DFT results

BaCo₂O₈P₂ (P3̄), gap: own, wavelength: 589, thickness: 500 by r²SCAN+U => calculated absorption onset offset E_onset − Eg 0.10 eV, calculated Kane energy at the minimum direct band gap 0.03 eV, refractive index n (λ = 589 nm) 1.68, optical birefringence at 589 nm 0.016
orthorhombic nickel monosilicide(001) slab (Pnma), no spin by r²SCAN => electron work function 4.51 eV [expt.: NiSi (Pnma): work function 4.82 eV]
C₂Nb₂Ti (C2/c) by r²SCAN, Reuss's bound at 300 K => bulk modulus in the Reuss approximation at T = 300 K from the r2SCAN meta-GGA 204.5 GPa
O₃SrZn₂ (Immm) by r²SCAN => κph,a (300 K, r2SCAN BTE) 4.52 W/(m·K), κ_lat,b (300 K, BTE, r2SCAN) 4.96 W/(m·K), c-axis lattice thermal conductivity at 300 K from the Boltzmann transport equation with r2SCAN 4.10 W/(m·K), phonon MFP at 50% of cumulative κL at 300 K from the Boltzmann transport equation with r2SCAN 14.9 nm, mean κ_lat at 300 K with no phonon–isotope scattering (r2SCAN phonon BTE) 4.56 W/(m·K), proportion of heat-carrying phonon scattering due to four-phonon interactions in an r2SCAN BTE calculation at 300 K 10.8 %
Cu₂PrSi₂ (I4/mmm) by r²SCAN => atomic volume 16.6 Å³/atom
CdCu₂S₂SnTe₂ (C2) by r²SCAN+rVV10 => E_form -0.36 eV/atom
LuAl3C3 (Pbca) by r²SCAN => total magnetic moment per atom 0.00 μB per atom
In₂SeTe (P6̄m2) by QSGW => lowest direct quasiparticle bandgap at the QSGW level 1.28 eV